Computed values

yttrium hydride oxide (YHO) (Pnma) by DFT-r2SCAN => shear modulus G 71 GPa, elastic modulus 180 GPa
CuTi₃C₂ MAX phase by DFT-r2SCAN => bulk modulus B 163 GPa
Ni3IrPt6B (Cmcm) by DFT-r2SCAN => theoretical band gap 0.0 eV
Cs₂MgCl₄ (cesium magnesium chloride) (Pnma), (210) slab by r2SCAN+rVV10 => surface energy σ 0.2 J/m^2